Simulation summary

bare cubic TaN(100), distorted, reaction aniline → C6H6N* + H* (by C-H scission, on the surface's metal atoms), 1.54 nm² cell / r2SCAN+rVV10 (remark: a structure isn't fully relaxed; its electronic state is in doubt; the ideal slab's distortion is peculiar to this cell) / C-H distance at the transition state (a bond that the reaction breaks) 1.47 Å / lower bound on the transition state's imaginary frequency 817 cm-1 / zero-point correction to the transition-state energy (relative to the separated reactants) -0.13 eV
bare Ru(0001) slab, reaction C9H22NO3Si* → C9H21NO3Si + H* at a full inhibitor layer of (3-aminopropyl)triethoxysilane (bound by APTES → SiC9H22NO3* + ½ H2; 1.3 per nm²), 1.57 nm² cell / r2SCAN+rVV10 / C-H distance at the transition state (a bond that the reaction breaks) 1.54 Å / N-Ru distance at the transition state (a bond that the reaction breaks) 2.18 Å / C-Ru distance at the transition state (a bond that the reaction breaks) 2.15 Å / O-Ru distance at the transition state (a bond that the reaction breaks, shorter of two) 2.30 Å / O-Ru distance at the transition state (a bond that the reaction breaks, longer of two) 2.33 Å / lower bound on the transition state's imaginary frequency 945 cm-1
bare Mo(110) slab, reaction Hf(MeCp)2Me2 → HfC12H13* + H* + CH3* + CH3* (in which further bonds part too; Hf(MeCp)2Me2 = dimethylbis(methylcyclopentadienyl)hafnium), 1.12 nm² cell / r2SCAN+rVV10 (remark: crowded by its periodic images; other bonds change too) / C-H distance at the transition state (a bond that the reaction breaks) 1.47 Å / lower bound on the transition state's imaginary frequency 1011 cm-1 / zero-point correction to the transition-state energy (relative to the separated reactants) -0.39 eV